Calculated properties

DFT-PBEsol run on Ru/Rh(111) (single Ru adatom, 0.25 ML C) (remark: the adatom is metastable, as it's lower once it enters or rearranges the surface; the added element's arrangement is assumed) finished: nearest C neighbor distance at the minimum-energy binding site = 1.86 angstrom, adsorption height at the most stable site, measured from the clean surface's topmost atom = 1.07 angstrom, net atomic charge from Bader analysis at the most stable site = 0.49 e, abs(ms) of the adatom from Hirshfeld partitioning, lowest-energy adsorption site = 0.00 Bohr magnetons
r²SCAN+rVV10 run on atomic Pd on single-layer graphene (isolated adatom) finished: nearest C neighbor distance at the minimum-energy binding site = 2.16 angstrom, adsorption height at the most stable site, measured from the clean surface's topmost atom = 2.18 angstrom, net atomic charge from Bader analysis at the most stable site = 0.19 e, abs(ms) of the adatom from Hirshfeld partitioning, lowest-energy adsorption site = 0.00 Bohr magnetons